Task: estimate the rev-vdW-DF2 result for the reaction NH2N* → NHN* + H* on Mo(111) (remark: not checked against measurements).
Answer: ΔrE for separately adsorbed species -0.33 eV

Task: estimate the r²SCAN+rVV10 result for the reaction HfCl4 → HfCl4* (between the inhibitors) at a full inhibitor layer of butanal (bound by butanal → C4H7O* + ½ H2; 3.8 per nm²) on bare Ru(0001) (1.57 nm² cell) (remark: not checked against measurements; the inhibitors move aside, over an unknown barrier).
Answer: E(adsorbed products) − E(separated reactants) -2.63 eV

Q: What does optB88-vdW//r²SCAN+rVV10 give for the reaction O-H* + HfCp2Cl2 → O-Hf(C5H5)2Cl* + HCl (HfCp2Cl2 = dichlorobis(cyclopentadienyl)hafnium) at a full inhibitor layer of acetic acid (bound by AcOH + OH* → C2H3O2* + H2O; 6.7 per nm²), less one molecule per cell, on amorphous HfO2 with 6.7 OH/nm² (lateral cell area: 1.19 nm²) (remark: not checked against measurements; a surface atom is drawn up, over an unknown barrier; one patch of a glass that a learned potential made)?
A: The E(adsorbed products) − E(separated reactants) is -0.20 eV and the reaction energy between isolated reactants and isolated products is 0.14 eV.

Task: estimate the RPBE//r²SCAN+rVV10 result for the reaction MoO2Cl2 → MoO2Cl* + Cl* (dissociative adsorption) on uncovered Ir(111) surface (1.02 nm² slab cell) (remark: not checked against measurements).
Answer: E(product) − E(separated reactants) -0.34 eV and energy change from the separated reactants to the product, at the best site located -0.38 eV

Q: What does r²SCAN+rVV10 give for the etch step (*Si)3SiH + F2(g) → (*Si)2SiHF + *SiF (F2 breaking the Si-Si back bond) on Si(111) with a full layer of H, one on each top Si atom (lateral cell area of 1.15 nm²) (remark: not checked against measurements)?
A: The energy of the product relative to the separated reactants is -6.52 eV.

Q: What does optB88-vdW//rev-vdW-DF2 give for the reaction Ta(HI)(NH)I* → Ta(NH)I* + HI* on N-terminated ε-TaN(10-11) (remark: this method puts whole depositions too far uphill)?
A: The ΔrE for separately adsorbed species is -0.27 eV.

Task: estimate the RPBE//r²SCAN+rVV10 result for the reaction aniline → C6H6N* + H* (by C-H scission) on bare Rh(111) slab (lateral cell area: 0.99 nm²) (remark: not checked against measurements; its electronic state is in doubt; r2SCAN+rVV10's magnetism here may be an artefact).
Answer: E(adsorbed products) − E(separated reactants) 0.14 eV

Task: estimate the rev-vdW-DF2//r²SCAN+rVV10 result for the reaction MoO2Cl2 → MoO2Cl* + Cl* at a full inhibitor layer of ethanethiol (bound by EtSH → C2H5S* + ½ H2; 5.0 per nm²) on pristine (100) surface of TiN (lateral cell area: 1.78 nm²) (remark: not checked against measurements; other bonds change too).
Answer: E(adsorbed products) − E(separated reactants) -1.47 eV